First-principles data

With r2SCAN+SOC, we obtain for Ti4ZnGeC2 (P-6m2, No. 187) a density of states within about 0.4 eV of the Fermi level of 0.462 states/eV per atom.
Calculations on As substituting for Se (6-fold site) in Sb2SeTe2 (P-1) (1 in 6) with OFR2 yield a calculated gap between filled and empty levels of 0.000 eV.
Calculations on O-site N (3-fold site) in Na2MnTeO6 (R3, No. 146) (1/24 substitution) with PBEsol yield a net spin moment of the cell of 11 μB and a largest spin moment on one atom of 2.493 μB.
Calculations on a neutral Zn vacancy (site 2 of 4) in Zn4SSe3 (Cm) (32-atom cell, from the pure elements) with r²SCAN yield a formation energy of 3.9 eV.
Calculations on Ir-site Ru (8-fold site) in Ti2FeIr2PdAl2 (P-4m2, No. 115) (1/8 substitution) with r²SCAN yield a density of states within about 0.4 eV of the Fermi level of 0.447 states/eV per atom, a spin polarisation near the Fermi level of 25.81 %, a net spin moment of the cell of 2.396 μB and a largest spin moment on one atom of 1.430 μB.
With PET-OMat-S (machine-learned potential), we obtain for Y2SSe2 (Immm, No. 71) a volume of 28 Å³ per atom.
With BEEF-vdW, we obtain for Sc2Ti2N3 (P-1) a density of states within about 0.4 eV of the Fermi level of 0.424 states/eV per atom.
With r²SCAN, we obtain for Ni-site Cu (site 1 of 3) in Ni5AuAgIn5 (Cm, No. 8) (1/15 substitution) a lattice constant a of 9.012 Å, a lattice constant b of 5.372 Å, a lattice constant c of 8.785 Å, a mean distance from the doped site to its 10 nearest neighbours of 2.681 Å and a change in volume per atom of 0.354 %.
Calculations on the (110) TaPd2Cu surface (P4/mmm, No. 123) (6.0 Å thick layer) with HSE06 yield a calculated band gap of 0.0 eV.
With BEEF-vdW, we obtain for the (010) surface of Sc3Zn4Al2 (C2/m) (8.6 Å film) (remark: doubtful: it includes the strain energy of another functional's geometry) a surface energy of 1.4 J/m².
With SCAN+rVV10, we obtain for a neutral native O interstitial in Lu2O2S (P-3m1, No. 164) (30 atoms per supercell, pure elements as reference) (remark: doubtful: it includes the strain energy of another functional's geometry) a formation energy of -0.5 eV.
With r2SCAN+D4, we obtain for P substituting for S (next to 2 Th) in Cs2ThH2S4 (P-1) (1 in 16) a net spin moment of the cell of 1 μB and a largest spin moment on one atom of 0.567 μB.